Calculated properties

DFT-HSE06 run on rutile GeO₂, Tc_Ge, in its lowest form at each charge (remark: the supercell may bias an open shell's anisotropy; not checked against measurements) finished: change in formation energy at a hydrostatic volume change of -1.5% (charge 0) = 132 meV, change in formation energy at a hydrostatic volume change of +1.5% (charge 0) = -123 meV, change in formation energy at -2% biaxial strain in the (001) plane (charge 0) = 177 meV, change in formation energy at +2% biaxial strain in the (001) plane (charge 0) = -106 meV, change in formation energy at -1% strain under uniaxial stress along [100] (charge 0) = 18 meV, change in formation energy at +1% strain under uniaxial stress along [100] (charge 0) = -20 meV
transition-state theory on PBEsol run on a single Pd adatom on Hf(0001) (remark: the same calculation in r2SCAN+rVV10 missed its lab check on barriers) finished: rate per path of hopping in the easiest direction (25 °C) = 5.6e+07 s⁻¹, rate per path of hopping in the easiest direction (100 °C) = 4.7e+08 s⁻¹, rate per path of hopping in the easiest direction (250 °C) = 5.4e+09 s⁻¹, rate per path of hopping in the easiest direction (400 °C) = 2.1e+10 s⁻¹
LAK ΔSCF on r2SCAN geometries run on amorphous In-Ga-Zn oxide (In:Ga:Zn = 3:2:1), Zn atom (with a share of the trapped electrons; neighbours O at 1.96, 2.01 and 2.15 Å; nearest metal Ga at 2.70 Å; 2.2 Å from the defect) at interstitial H (charge -1; as a hydroxyl; nearest metals Zn at 2.2 Å, Zn at 2.4 Å, Zn at 2.5 Å, In at 3.0 Å and In at 3.1 Å) (remark: not checked against measurements; a learned potential made the glass; the structure isn't a minimum in HSE06; it may ionize in a larger cell; metals trap two of the electrons, and in HSE06 such forms are almost never as stable as charge +1; without the cell's charged background, about 0.2 eV higher per unit of positive charge) finished: core-level Zn 2p binding-energy shift (relative to its element's mean in the defect-free film) = -0.01 eV
DFT-r2SCAN run on zinc-blende GaP, Si_Ga-N_P associate, charge 0, C3v symmetry, atom: the defect's N, with 1 Si and 3 Ga as neighbours finished: on-site force constant (stiffest axis, with all other atoms held) = 11.9 eV/Å², on-site force constant (middle axis, with all other atoms held) = 6.79 eV/Å², on-site force constant (softest axis, with all other atoms held) = 6.75 eV/Å²
r2SCAN on HSE06 geometries run on w-AlN, Zn_Al-Ca_Al associate, charge -1, spin 1/2, about Cs symmetry, nucleus: Al with 4 N at 1.88 to 1.90 Å, 3.21 Å from the atom with the most spin (remark: the isotropic part lacks core polarization) finished: isotropic ²⁷Al hyperfine coupling a = 0.80 MHz, axial ²⁷Al hyperfine coupling b (A∥ = a + 2b) = 0.61 MHz
transition-state theory on PBEsol with r2SCAN+rVV10's prefactor run on single zirconium adatom at a close-packed step of Mo(110) (remark: the same calculation in r2SCAN+rVV10 missed its lab check on barriers) finished: rate per path of hopping along the step's foot (25 °C) = 26000 s⁻¹, rate per path of hopping along the step's foot (100 °C) = 1e+06 s⁻¹, rate per path of hopping along the step's foot (250 °C) = 6.9e+07 s⁻¹, rate per path of hopping along the step's foot (400 °C) = 7.1e+08 s⁻¹
rev-vdW-DF2 run on hydroxylated monoclinic HfO2(-111), with 2.3 terminal OH and 2.3 bridging OH per nm², band of the Hf-O stretch of OH bonded to two Hf (mixed with the bend of OH bonded to two Hf; one mode per cell) at the reacting site after the step (O)2HfCl2* + H2O → (O)2HfCl(OH)* + HCl (earlier: HfCl4 binds at O-H and loses Cl as HCl, then the grafted group loses Cl as HCl to another O-H), 1.3 nm² cell (remark: such values missed their lab check in r2SCAN+rVV10; the product may have lower forms) finished: harmonic wavenumber = 550 cm-1
DFT-r2SCAN run on amorphous indium gallium oxide with an atomic In:Ga ratio of 2:1, Ga atom (neighbours O at 1.83, 1.84 and 1.88 Å; H at 1.60 Å; nearest metal Ga at 3.10 Å; 1.6 Å from the defect) at an O vacancy holding one H (charge 0; as H on metal; the missing O was bonded to 2 In and 2 Ga; nearest metals Ga at 1.9 Å, Ga at 2.1 Å, In at 2.2 Å, In at 2.6 Å and Ga at 3.4 Å) (remark: a learned potential made the glass; the structure isn't a minimum in HSE06; it may ionize in a larger cell; this form is never the stable one in HSE06) finished: net s spin on the atom (in its PAW sphere) = 0.017 electrons, net p spin on the atom (in its PAW sphere) = 0.023 electrons, net d spin on the atom (in its PAW sphere) = 0.003 electrons
r2SCAN+rVV10 run on saturated GaN(101̄0) with one Ga–NH₂ bond per topmost Ga and one N–H bond per topmost N, band of the antisymmetric deformation of CH3 bonded to Si (6 modes per cell) at the reacting site after the step N-H* + SiMe3(NMe2) → N-SiMe3* + HNMe2, 1.0 nm² cell (remark: the product may have lower forms) finished: harmonic wavenumber of the band's lowest mode = 1425 cm-1, harmonic wavenumber of the band's highest mode = 1454 cm-1, harmonic wavenumber (as seen by a field normal to the surface) = 1451 cm-1, harmonic wavenumber (as seen by a field parallel to the surface) = 1441 cm-1
harmonic transition-state theory on RPBE//rev-vdW-DF2 run on SiH₂Cl₂(ads) → SiHCl₂(ads) + H(ads) on Si-terminated RhSi(011), MnP structure with axes b < a < c, at an Cl precoverage of 8.8 nm⁻², 1.58 nm² cell (remark: the layer rearranges into a higher form than its reference, and a lower one may exist; an adsorbed state may be short-lived) finished: log10 of the backward rate constant in s⁻¹ (300 °C, per site at unit coverages) = 4.8
transition-state theory with Eckart tunneling on CCSD(T)//ωB97X-D3(BJ) run on the gas-phase protolysis In(CH3)3 + H2O2 → In(CH3)2(OOH) + CH4 (remark: the same calculation in ωB97M-V missed its lab check on rates; its basis overbinds saddles with such heavy atoms, so the barrier is probably too low) finished: log10 of the rate constant in cm³ molecule⁻¹ s⁻¹ (100 °C, high-pressure limit) = -17.8, log10 of the rate constant in cm³ molecule⁻¹ s⁻¹ (200 °C, high-pressure limit) = -17.1, log10 of the rate constant in cm³ molecule⁻¹ s⁻¹ (300 °C, high-pressure limit) = -16.5, log10 of the rate constant in cm³ molecule⁻¹ s⁻¹ (400 °C, high-pressure limit) = -16.1
DFT-HSE06 run on alpha-quartz SiO₂, Zr_Si-B_Si associate, charge 0, spin 1/2, about C1 symmetry, nucleus: B with 4 O at 1.40 to 1.49 Å, part of the defect, 1.48 Å from the atom with the most spin (remark: in a test radical the isotropic part was over 25% off the all-electron value) finished: principal ¹¹B hyperfine value (smallest in size) = -17.1 MHz, principal ¹¹B hyperfine value (middle in size) = -20.3 MHz, principal ¹¹B hyperfine value (largest in size) = -27.1 MHz, core-polarization part of the isotropic ¹¹B hyperfine coupling = 1.50 MHz
HSE06//r2SCAN+rVV10 run on initially clean β-Si₃N₄(101̄0) with 9.1 H/nm² adsorbed, 1.32 nm² cell (remark: a rebuilt layer, which a real surface needn't reach) finished: highest occupied level of the slab's upper half (relative to vacuum) = -6.06 eV, lowest unoccupied level of the slab's upper half (relative to vacuum) = -0.69 eV
harmonic transition-state theory on RPBE//rev-vdW-DF2 run on the reaction SiCl2* → SiCl* + Cl* on Co/Si-terminated CoSi(100) precovered with 10.2 O per nm², 1.17 nm² cell (remark: the surface itself rearranges; the layer rearranges into a lower form than its reference; the saddle has no imaginary mode on a rigid slab; counts from the reactant's rearranged layer; may include a further rebuilding of the surface) finished: log10 of the forward rate constant in s⁻¹ (200 °C) = 12.6, log10 of the forward rate constant in s⁻¹ (300 °C) = 12.5, log10 of the forward rate constant in s⁻¹ (400 °C) = 12.5
transition-state theory on ωB97M-V//r2SCAN+rVV10 run on bare (010) surface of α-MoO₃, ligand transfer O* + GeF4 → O-GeF3* + F*, which hands F to a top Mo atom (originally bonded to 6 O), 1.29 nm² cell (remark: not checked against measurements; the slab may be too thin) finished: log10 of the rate of crossing the barrier in s⁻¹ (from the gas at 1 Torr, per free site, 150 °C) = -6.7, log10 of the rate of crossing the barrier in s⁻¹ (from the gas at 1 Torr, per free site, 250 °C) = -5.3, log10 of the rate of crossing the barrier in s⁻¹ (from the gas at 1 Torr, per free site, 350 °C) = -4.3, log10 of the rate constant of crossing the barrier in s⁻¹ (from the adsorbed state, 150 °C) = 0.7, log10 of the rate constant of crossing the barrier in s⁻¹ (from the adsorbed state, 250 °C) = 2.7, log10 of the rate constant of crossing the barrier in s⁻¹ (from the adsorbed state, 350 °C) = 4.1
r2SCAN+rVV10 run on MgCl2(10-14), ligand transfer Cl* + Hacnac → acnac* + HCl (acnac = 4-iminopent-2-en-2-olate), which hands acnac to a top Mg atom (originally bonded to 5 Cl), 1.56 nm² cell (remark: the product has a lower form) finished: length of the new O-Mg bond in the product = 1.92 Å